Simulation summary

crystal, case, functional, remark, bond length F-Mo [Å], height above the adsorbate-free surface's top heavy atom [Å]
"hydroxylated α-Al2O3(0001), with 15.3 bridging OH per nm²", "F atom (in F4HMoO; bonded to Mo) of the adsorbed product of the step O-MoF5* + H2O → O-MoF4(OH)* + HF (earlier: MoF6 binds at O-H and loses F as HF), coverage 0.73 per nm²", r²SCAN+rVV10, the product may have lower forms, 1.90, 4.2